amorphous Ga-Zn-O with Ga:Zn = 1:5, Zn atom (bonded to 4 O; 3.44 Å from the defect) at interstitial H (charge -1; as H on metal; nearest metals Zn at 1.7 Å, Zn at 1.8 Å, Zn at 2.8 Å, Zn at 3.3 Å and Zn at 3.4 Å); r2SCAN meta-GGA (remark: not checked against measurements; a learned potential made the glass; usually not the lowest form at this charge; without the cell's charged background, about 0.2 eV higher per unit of positive charge; with the core hole its sign may differ); Zn 1s binding energy shift without final-state effects, relative to the Zn average in the defect-free film: 0.04 eV; initial-state Zn 1s core-level binding energy shift relative to the same atom in the defect-free structure: -0.10 eV